At the LAK with a full core hole on r²SCAN geometries level, an O atom (neighbours Zn at 1.92 Å (which has 4 O), In at 2.03 Å (6 O), In at 2.13 Å (6 O); 3.4 Å from the defect) at an O vacancy (charge 0; the missing O was bonded to 2 In and 2 Zn; nearest metals In at 1.3 Å, In at 1.8 Å, Zn at 2.3 Å, Zn at 2.7 Å and Ga at 3.5 Å) in a-InGaZnO (In:Ga:Zn = 2:1:1) (broadened by 1 eV, energy scale aligned to the experimental peak of ZnO) (remark: such values missed their lab check; a learned potential made the glass; includes a lasting rearrangement of the glass) shows an oxygen K-edge XAS onset (0.25 Mb cross-section threshold) of 531.44 eV, an O K-edge XAS centroid (528–548 eV) of 538.40 eV, an O K-edge XAS peak position (1st of 3 peaks) of 533.3 eV, a photon energy of O K-edge absorption peak 2 of 3 of 539.0 eV and an O K-edge absorption peak energy (3rd of 3 peaks) of 544.9 eV.
At the ωB97M-V/C-PCM//B3LYP-D4 level, the cleavage of the Y–O bond of the yttrium silicate cluster model Y(OH)2(H2O)-OSi(OH)3 by HF2⁻ in water (3 additional explicit H₂O, etchant at 1 mol L⁻¹, path starting with binding of the new group at the metal center) (remark: this method missed its lab check; the change with temperature is unreliable; the metal has fewer neighbors than in many solids, so may react far more easily than its film; the metal may hold too few waters; ωB97M-V's barriers on metals are below measured ones; forms with a further bridge, which can be much lower, were left out) shows a decadic logarithm of the Eyring–Polanyi rate per bond in s⁻¹ at 80 °C with etchant at 1 mol dm⁻³ of 3.4.
According to ωB97M-V//ωB97X-D3(BJ), the gas-phase dissociation BCl2(NEt2) → BCl(NEt2) + Cl (remark: not checked against measurements) has a BDE(0 K) of 5.28 eV.
According to ωB97X-D3(BJ), the gas-phase TS for protolytic formation of Zn(CH3)I from Zn(CH3)2 and HI with release of CH4 (singlet pathway) has a forming H–C bond length of 1.66 Å and a MBO(H···C) for the bond being formed of 0.20.
At the r²SCAN+rVV10 level, one Mn atom on a substrate-free 1T-HfSe2 single layer with an isolated Se vacancy in the upper atomic plane of Se (as adsorbed, incident from above) (remark: this method missed its lab check) shows a height relative to the layer mid-plane (negative below) of 2.01 Å.
According to r²SCAN, germanium-doped ZrO2 in the polar Pca2_1 phase, Ge on 6.25% of cation sites (epitaxially strained to the (111) plane of the polar phase at +1% biaxial strain, in its own lowest-energy orientation, single Zr30Ge2O64 SQS) (remark: not checked against measurements) has an energy relative to the polar o-phase (Pca2_1) film of 0.0 meV per formula unit.
According to HSE, Ru_Ba in tetragonal barium metatitanate (P4mm) (remark: the perfect host is probably unstable at 0 K) has a closest ruthenium–oxygen distance, charge state +6 of 1.59 Å, an off-center displacement of Ru (charge state +6) of 1.10 Å, a closest ruthenium–oxygen distance, charge state +5 of 1.60 Å, an off-center displacement of Ru (charge state +5) of 1.08 Å, a closest ruthenium–oxygen distance, charge state +4 of 1.59 Å and an off-center displacement of Ru (charge state +4) of 1.09 Å.
At the DLPNO-CCSD(T)/CBS//B3LYP-D4 plus ωB97M-V/SMD solvation level, the aqueous reaction HF + SiH(GeH3)3 → SiF(GeH3)3 + H2 (undissociated molecules at 1 mol/L in pure water, no explicit solvent) (remark: checked against only a few measurements; the continuum hydrates HF too weakly) shows a Gibbs free energy change for the reaction at 25 °C of -68.4 kJ/mol.
At the r²SCAN level, La,Nb-codoped polar orthorhombic ZrO2 (Pca2₁) with 6.25% La and 6.25% Nb on the cation sites ((001) film, biaxial strain ε = 0%, one quasi-random cation arrangement in a Zr28La2Nb2O64 cell) (remark: not checked against measurements) shows a mean static dielectric constant at fixed strain of 29.0, a static dielectric constant perpendicular to the film plane at constant strain of 31.9, a mean optical dielectric constant of 5.09, a static dielectric constant along the long a axis at fixed strain of 23.5, a clamped static relative permittivity along b of 31.5 and a low-frequency dielectric constant along [001], the polar axis, at constant strain of 31.9.
According to LDA on r²SCAN+rVV10 geometries, a polar Pca2_1 Hf0.5Zr0.5O2(001) slab between the Ti faces of two TiN(111) electrodes shorted together (film: 8 cation layers of ordered alloy, electrodes: rock-salt TiN strained to film, model: abrupt and single-domain, P reference: cubic fluorite, top interface: 1/2 F added per outermost cation, P direction: away from top) (remark: the same calculation in HSE06 missed its lab check) has an n-type SBH (polarization away from the interface) of 0.45 eV, an n-type Schottky barrier with polarisation pointing towards the interface of 0.46 eV, a Φp (P pointing away from the interface) of 3.52 eV and a Φp (P pointing toward the interface) of 3.51 eV.
According to LAK on r²SCAN geometries, an O atom (bonded to 2 Ga and 1 Zn; 2.80 Å from the defect) at an O vacancy (charge 0; the missing O was bonded to 1 In, 1 Ga and 2 Zn; nearest metals Zn at 1.8 Å, Ga at 1.9 Å, In at 2.0 Å, Zn at 2.5 Å and Zn at 3.7 Å) in a-InGaZnO4 (cooling rate 270 K/ps) (remark: such values missed their lab check; a learned potential made the glass) has a ¹⁷O NMR quadrupolar coupling parameter C_Q of 5.00 MHz.
According to GGA-PBEsol, Cl at the Rh/TiN coincidence phase boundary with (111) planes facing each other and N-terminated TiN (Γ = 1/1.00 atoms/nm², 16:13 interface supercell, twisted by 13.9°, TiN lattice strained -0.4% and -0.4%) (remark: the same calculation in r2SCAN missed its lab check; an idealized interface, with no sites tried inside the TiN) has a ΔW_sep per solute atom (Rice-Wang), solute on the TiN fracture surface, negative for embrittlement of -2.72 eV.
At the RPBE ΔSCF on r²SCAN+rVV10 geometries level, a Hf atom (bonded to 4 N) of gaseous tetrakis(diethylamido)hafnium (Hf(NEt2)4) (isolated gas-phase molecule) (remark: its lab check passed, but lacked some of these elements; less sure for a transition metal in a compound) shows an EB(Hf 4f7/2) − EB(Hf 4f7/2 of Hf bonded to 4 Cl in gas-phase HfCl4) of -4.07 eV.
At the a collision-limit estimate on PBE0-D3(BJ) level, the gas-phase reaction Rh(acac)(cod) → Rh(acac) + cod (acac: acetylacetonato, cod: 1,5-cyclooctadiene) (remark: not checked against measurements; a ground state's spin is unsure) shows a log10(k∞,max/s⁻¹) at 200 °C of -19.9, a log10(k∞,max/s⁻¹) at 300 °C of -12.8 and a log10(k∞,max/s⁻¹) at 400 °C of -7.8.
According to r²SCAN, an O atom (bonded to 1 In, 1 Ga and 2 Zn; 2.85 Å from the defect) at an O vacancy holding one H (charge -1; as H on metal; the missing O was bonded to 1 In, 2 Ga and 1 Zn; nearest metals Ga at 1.7 Å, Ga at 1.7 Å, Zn at 1.9 Å, In at 2.6 Å and Ga at 3.2 Å) in a-InGaZnO (In:Ga:Zn = 1:3:6) (remark: such values missed their lab check; a learned potential made the glass; metals trap two of the electrons, and in HSE06 such forms are almost never as stable as charge +1) has a ¹⁷O NMR quadrupolar coupling parameter C_Q of 3.32 MHz and an EFG asymmetry parameter η of 0.30.
According to DFT-LDA, polar orthorhombic (Pca21) ZrO2 with Ce on 6.25% of the cation sites ((111) film at +3% biaxial strain, one quasi-random Zr30Ce2O64 cell, single domain, axis 1 the long one and 3 along the polarization as counted from fluorite) (remark: not checked against measurements) has an elastic tensor component C11 of 292 GPa, an elastic tensor component C22 of 363 GPa, an elastic tensor component C33 of 361 GPa, an elastic tensor component C23 of 114 GPa, an elastic tensor component C13 of 87 GPa and an elastic tensor component C12 of 106 GPa.